{"compound": "(100) CsGaBr4 surface", "space_group": "Pnma", "system": "12.2 Å thick film", "method": "TASK", "ionization potential (IP) [eV]": 7.32}